r²SCAN+rVV10 gives a double perovskite Sr2LuBiO6(001) slab an E_surf of 1.35 J/m^2.
optB86b-vdW gives monoclinic Pb3S2Cl2 in C2/m, No. 12 a formation energy from the elements of -0.84 eV atom⁻¹.
r²SCAN's bands fitted to HSE06's (with spin-orbit coupling) predicts that K4ZnF6 in R-3c has a HSE06+SOC band gap of the bands used of 7.29 eV.
r²SCAN+U with the gap of HSE06, with independent particles gives monoclinic gadolinium molybdate in C2/c, No. 15 (gap: HSE06, wavelength: 193, period: 100, width: 30, height: 90) an index of refraction of the film at 193 nm of 2.25 and an extinction coefficient κ of the film at a wavelength of 193 nm of 1.11.
r²SCAN predicts that the (021) surface of Y3CTe in Cmcm has an E_surf of 0.90 J/m^2.
r²SCAN predicts that a monoclinic Pt5Ge(111) slab in C2/m, No. 12 (remark: perhaps lowered by a distortion) has an E_surf of 1.42 J/m^2.
Experimentally, Mn3(BO3)2 (Pnnm) has a density of 4.09 g/cm³ (jimboite, calculated from cell, X-ray). r²SCAN predicts that kotoite-type manganese orthoborate has a crystal density of 4.12 g/cm^3, an energy relative to the most stable decomposition products of 1 meV/atom and a cohesive energy per atom of 5.81 eV atom⁻¹.
Meep, on r²SCAN+rVV10 predicts that rhombohedral In2BiTe in R-3m, No. 166 has a wire grid polarizer contrast ratio at 193 nm of 12.3 dB and an optical transmission through the wire-grid polarizer (WGP) at 193 nm of 25 %.
r²SCAN gives triclinic Y4Zr3O12 in P1, No. 1 a formation energy from the elements of -3.84 eV atom⁻¹.
r²SCAN+rVV10, from the Fermi surface gives rhombohedral Tl2Sb3Te6 in R-3m, No. 166 a ⟨ħω_p⟩ of 2.35 eV.
r²SCAN predicts that a triclinic Bi4O7(1-10) slab in P-1, No. 2 has an E_surf of 0.58 J/m^2.
r²SCAN predicts that tetragonal Co3B2 in P4/mbm, No. 127 has a formation energy from the elements of -0.12 eV atom⁻¹.
r²SCAN gives orthorhombic K2PdTe2 in Immm, No. 71 a crystal density of 4.45 g/cm^3, an energy relative to the most stable decomposition products of -32 meV/atom and a cohesive energy per atom of 3.02 eV atom⁻¹.
r²SCAN+rVV10 gives the (11-20) surface of HfH2Te in R3m an E_vac − E_VBM of 4.96 eV.
When GaSb (F-43m) is measured, the band gap is 0.67 eV (direct). r²SCAN+rVV10 gives zinc-blende GaSb in F-43m a calculated direct gap Eg^dir of 0.52 eV.
r²SCAN predicts that orthorhombic LaOS in Cmce, No. 64 has a κL along a at room temperature (BTE, r2SCAN) of 3.84 W/m-K, a b-axis lattice thermal conductivity at room temperature from the Boltzmann transport equation with r2SCAN of 7.05 W/m-K, a r2SCAN BTE lattice thermal conductivity along c at room temperature of 6.93 W/m-K, a phonon MFP at 50% of cumulative κL at room temperature from the Boltzmann transport equation with r2SCAN of 30.9 nm, an isotope-pure κph at room temperature, averaged over directions (BTE, r2SCAN) of 5.95 W/m-K and a four-phonon contribution to the total scattering rate of heat-carrying phonons at room temperature (BTE, r2SCAN) of 5.1 %.